| formula | symmetry | system | theory | remark | result | experiment |
|---|---|---|---|---|---|---|
| PCl<sub>5</sub> | P2<sub>1</sub>/c | - | HSE06+D3 | - | electron band mass 1.21 m_e | - |
| LiLa2NbO6 | P21/c | +1% uniaxial strain along [001], other dimensions held | DFT (PBEsol) | - | ΔE vs. the undeformed cell 0.574 meV per atom; uniaxial stress σ (positive in tension) 1.865 GPa | - |
| Co<sub>4</sub>Ge | C2/c | ferromagnetic | DFT (PBEsol) | - | average volume per atom 10.9 A^3/atom | - |
| Pb<sub>6</sub>CdSTe<sub>6</sub> | R3m | +0.5% (0001) biaxial strain | DFT (PBEsol) | - | ΔE vs. the undeformed cell 0.288 meV per atom; average of the two in-plane principal stresses (tension taken as positive) 0.316 GPa | - |
| 2H-CuAlO<sub>2</sub> | - | - | HSE06 hybrid DFT | - | onset energy of strong light absorption (abs. coeff. 10/μm) 4.021 eV; reflectance R at λ = 589 nm 12.19 %; RI at 589 nm 2.073; extinction coefficient κ (λ = 589 nm) 0.000; RI at 193 nm 1.556; extinction coefficient κ (λ = 193 nm) 1.107 | - |
| NaInGeS<sub>4</sub> | I-4 | - | DFT (PBEsol) | - | crystal density 3.065 g/cc; ⟨d<sub>NN</sub>⟩ 2.333 Å; lattice parameter a 6.345 Å; cell parameter along the c axis 9.117 Å; Na-site bond length averaged over the 4 nearest neighbours 2.746 Å | - |
| Cu7Sn3 | C2/m | on the lattice of Ni7Sn3 | DFT (PBEsol) | - | density of states within about 0.2 eV of the Fermi energy 0.277 states/eV per atom | - |
| Au<sub>2</sub>InSeS<sub>2</sub> | Cc | - | HSE06 hybrid DFT | - | density of states within about 0.4 eV of the Fermi energy 0.150 states/eV per atom | - |
| HfZrPt12In2 | I4/mmm | - | r2SCAN meta-GGA | - | ΔE<sub>f</sub> -0.82 eV/atom | - |
| In<sub>3</sub>Sn<sub>5</sub> | Pmmm | - | PBEsol+D3(BJ) | - | density of states within about 0.2 eV of the Fermi energy 0.483 states/eV per atom | - |
| BaAg<sub>2</sub>SbSi | I4mm | - | PET-OMat-S (machine-learned potential) | without LO-TO splitting | highest optical phonon frequency at Γ 273 cm^-1 | - |
| AlAsO4 | C2221 | -2% biaxial strain in the (001) plane | HSE06 hybrid DFT | - | computed minimum direct band gap 6.233 eV; hole eff. mass (directional harmonic avg.) 2.676 m_e | - |
| NiAsO2 | P1 | spins alternating (110) planes | r2SCAN meta-GGA | - | crystal density 5.392 g/cc; ⟨d<sub>NN</sub>⟩ 1.805 Å | - |
| Ti2Zr2O | P4/mmm | - | DFT-LDA | - | density of states within about 0.2 eV of the Fermi energy 1.132 states/eV per atom | - |
| ZrAu<sub>5</sub>Ag<sub>2</sub> | I4/mmm | using the ZrPd<sub>5</sub>Ag<sub>2</sub> cell parameters | WC | - | density of states within about 0.2 eV of the Fermi energy 0.351 states/eV per atom | - |
| AlPS<sub>2</sub>Se<sub>2</sub> | P1 | - | DFT (PBEsol) | - | lowest optical-branch frequency at the BZ center (negative for an imaginary mode) 69.70 cm^-1; mean high-frequency relative permittivity 6.333; orientationally averaged refractive index in the long-wavelength limit 2.517 | - |
| ordered Ga<sub>0.8</sub>Al<sub>0.2</sub>P | I-4m2 | - | PET-OMat-S (machine-learned potential) | - | G<sub>VRH</sub> 49.06 GPa; Young's modulus E in the Hill approximation 121.2 GPa; C<sub>11</sub> 150.3 GPa; C<sub>12</sub> 25.40 GPa; C<sub>13</sub> 53.33 GPa; C<sub>33</sub> 122.2 GPa | - |
| Rh<sub>4</sub>CuAl<sub>5</sub> | P4/mmm | +1.2% (001) biaxial strain | SOGGA11 | - | ΔE vs. the undeformed cell 2.986 meV per atom; average of the two in-plane principal stresses (tension taken as positive) 3.301 GPa | - |
| CsLaS<sub>2</sub> | P6<sub>3</sub>/mmc | - | DFT (PBEsol) | doubtful | cell parameter along the c axis 15.83 Å | - |
| NiSi | Pmmn | - | OFR2 | - | computed band gap 0.00 eV | NiSi (Pnma): band gap = 0 eV (metallic, no gap) |
| ScInSeTe<sub>2</sub> | R-3m | - | HSE06+D3(BJ) | doubtful: it includes the strain energy of another functional's geometry | ΔE<sub>f</sub> -0.96 eV/atom | - |
| NpFe2Si2 | I4/mmm | - | PET-OMat-S (machine-learned potential) | - | average volume per atom 14.7 A^3/atom | - |
| H<sub>8</sub>N<sub>2</sub>ClF | F-43m | - | HSE06+BSE | - | binding energy of the lowest Q = 0 exciton 1.026 eV; energy of the lowest optically active exciton 6.061 eV; refractive index n at 589 nm with electron-hole interaction 1.666 | - |
| GdSc2ZnN | P4/mmm | at 2.5 GPa | DFT (PBEsol) | - | lattice parameter a 4.348 Å; cell parameter along the c axis 4.696 Å; crystal density 6.109 g/cc; ⟨d<sub>NN</sub>⟩ 2.389 Å; d<sub>min</sub>(Sc–first shell) 2.174 Å; longest Sc bond length in the first coordination shell 2.174 Å | - |
| TiWCo5NiAl4 | Pmmm | - | DFT (PBEsol) | - | crystal density 8.051 g/cc; ⟨d<sub>NN</sub>⟩ 2.466 Å; lattice parameter a 2.784 Å; cell length b 4.168 Å; cell parameter along the c axis 12.32 Å; Ni-site bond length averaged over the 14 nearest neighbours 2.678 Å | - |
| LiCuAg<sub>3</sub>Zn<sub>4</sub> | Imm2 | - | DFT (PBEsol) | - | computed band gap 0.00 eV | - |
| Mo<sub>2</sub>CrTaN<sub>4</sub> | P-3m1 | - | HSE06 hybrid DFT | - | C<sub>33</sub> 791.4 GPa; C<sub>44</sub> 235.7 GPa; VRH Poisson's ratio 0.221; aggregate compressional wave velocity V<sub>P</sub> 8.045 km s⁻¹; S-wave velocity of the polycrystalline material 4.812 km s⁻¹; elastic Debye temperature θ<sub>D</sub> 745.4 K | - |
| CN<sub>2</sub>OSe<sub>2</sub> | P2<sub>1</sub>2<sub>1</sub>2<sub>1</sub> | at p = 2 GPa | rev-vdW-DF2 | - | hole eff. mass (directional harmonic avg.) 2.209 m_e | - |
| Sc<sub>6</sub>In<sub>2</sub>ON | P4/mmm | - | SevenNet-0 (machine-learned potential) | - | incompressibility 91 GPa | - |
| C<sub>6</sub>H<sub>2</sub>F<sub>4</sub> | P2<sub>1</sub>/c | at p = 6 GPa | rVV10 | without LO-TO splitting | highest optical phonon frequency at Γ 3232 cm^-1 | - |
| RuCo<sub>3</sub>NiAg<sub>3</sub> | P1 | P1 atomic arrangement with 40% mixed pairs | r2SCAN meta-GGA | doubtful | ΔE<sub>f</sub> 0.32 eV/atom | - |
| Co<sub>8</sub>Ru | I4/mmm | - | r²SCAN+rVV10 | - | ΔE<sub>f</sub> 0.04 eV/atom | - |